{"compound": "HgAgTlTe2", "space_group": "Pnma", "method": "r²SCAN+rVV10", "formation energy [eV per atom]": -0.2}
{"compound": "SrPtZn4", "space_group": "P-6m2", "method": "r²SCAN", "volume [Å³ per atom]": 18}
{"compound": "Au3YS3", "space_group": "Pbcm", "method": "r²SCAN+rVV10", "formation energy [eV per atom]": -0.9}
{"compound": "Y2Sr2Se5", "space_group": "Pnma", "method": "r²SCAN", "density [g/cm³]": 4.80, "energy above competing phases [meV/atom]": 24, "cohesive energy [eV/atom]": 4.99}